First-principles data

Task: estimate the MACE-MPA-0 (machine-learned potential) result for Zr2Ni2ZnGe (Amm2).
Answer: VRH shear modulus G 61.26 GPa, VRH Young's modulus 158.7 GPa, polycrystalline Poisson's ratio ν (Hill average) 0.296, v_L (polycrystal) 5.164 km s⁻¹, polycrystalline transverse sound velocity 2.782 km s⁻¹ and Debye temperature derived from elastic moduli 372.4 K